DFT results

formula & space group & system & method & remark & result \\
\hline
MgCdSe2 & R3m & - & PET-OMat-S+D3(BJ) (machine-learned potential) & - & V/N 27.3 A^3/atom \\
Ag2CrO2 & P-3m1 & ferromagnetic alignment & r²SCAN & - & density of states N(E) averaged over approximately E_F ± 0.4 eV 0.348 states/eV per atom; spin polarization ratio near the Fermi energy 85.20 %; maximum atom-resolved spin moment 2.745 μB \\
GdNiSi & I4_1md & - & PBEsol & - & V/N 17.9 A^3/atom \\
CsRb2CdF5 & Immm & -2.25% (100) biaxial strain & r²SCAN & doubtful & hole effective mass (harmonic mean over directions) 1.942 m0 \\
Mg3Pt3Zn2 & Immm & - & SevenNet-0 (machine-learned potential) & without LO-TO splitting & top zone-centre optical mode 291 1/cm \\
RuAgF6 & P-31c & under 5 GPa & r²SCAN & - & total magnetic moment per atom 0.38 μB/atom \\
Nb3Fe2Ni & I4/mmm & - & HSE06 & - & calculated E_gap 0.00 eV \\
C6H6In2F2Se4 & P-1 & under 1 GPa & r2SCAN+D3(BJ)-ATM+SOC & - & calculated E_g^dir 3.108 eV \\